Calculated properties

GGA-PBEsol run on FePt (P4/mmm), cleavage on the (001) plane, L10 structure, cut between atomic planes 1.86 Å apart, with Fe outermost on one side and Pt on the other finished: density of broken bonds = 55.3 per nm², longitudinal elastic stiffness along the plane's normal = 347 GPa
r²SCAN run on orthorhombic NiGe (nickel germanide) (Pnma, No. 62), cleavage on the (001) plane, MnP structure, setting with c > a > b, interlayer spacing 1.00 Å at the cut, Ge termination on both surfaces finished: density of broken bonds = 32.7 per nm², longitudinal elastic stiffness along the plane's normal = 199 GPa
r²SCAN run on CaO (Fm-3m), cleavage on the (211) plane, cut between atomic planes 0.98 Å apart, with Ca and O outermost on both sides finished: density of broken bonds = 28.4 per nm², longitudinal elastic stiffness along the plane's normal = 225 GPa
r²SCAN run on hexagonal SiC (silicon carbide) (P6₃mc, No. 186), cleavage on the (10-10) plane, wurtzite-type, cleavage plane between layers spaced 1.77 Å apart, exposing silicon and carbon on each face finished: density of broken bonds = 12.9 per nm², longitudinal elastic stiffness along the plane's normal = 536 GPa